Calculations on a Zn atom (neighbours O at 1.93, 1.94 and 2.07 Å; H at 1.76 Å; nearest metal In at 2.84 Å; 1.76 Å from the defect) at interstitial H (charge -1; as H on metal; nearest metals Zn at 1.8 Å, In at 1.9 Å, Zn at 2.5 Å, Ga at 2.8 Å and In at 3.1 Å) in low-density non-crystalline InGaZnO4 (mass density 5.53 g/cm³) with r²SCAN ΔSCF (remark: not checked against measurements; a learned potential made the glass; usually not the lowest form at this charge; without the cell's charged background, about 0.2 eV higher per unit of positive charge) yield a core-level Zn 2p binding-energy shift (relative to its element's mean in the defect-free film) of -0.17 eV.
With HSE06-D3(BJ)//r²SCAN+rVV10, we obtain for the etch step (*N)2(*NH)Si(NH2) + HI(g) → (*N)2(*NH)SiI + NH3(g) (HI replacing NH2) on β-Si3N4(0001) with 6.0 × 10^14 cm⁻² NH2 and 6.0 × 10^14 cm⁻² NH (cell area 1.50 nm²) (remark: r2SCAN+rVV10 missed its lab check on barriers; a higher saddle may lie on the way; the saddle covers only a later part of the step; the saddle covers only part of the step; the saddle may be that of another motion) a reverse barrier (from the adsorbed products) of 1.42 eV.
With r²SCAN ΔSCF on r²SCAN+rVV10 geometries, we obtain for AlN(10-10) with 1 ML of OH on Al and 1 ML of H on N (1 ML = one per top-layer atom of that element) (remark: its lab check passed, but had no case like this; the surface is metastable, as it has a lower form; its calibration, in a metal, may not carry over) a core-level Al 2p3/2 binding energy (interior line, about 6 Å deep, from the vacuum level, calibrated to one measured line) of 78.35 eV.
Calculations on a Hf_Al center in tetragonal TiAl3 [I4/mmm] (most favorable crystallographically distinct site, rich conditions limited only by the pure elements or spontaneous vacancies, no other intermetallics or compounds included) with RPBE on r²SCAN geometries (remark: not checked against measurements) yield a solution energy (Ti-rich, Hf from bulk Hf) of 0.00 eV and a solution energy (Al-rich, Hf from bulk Hf) of 0.52 eV.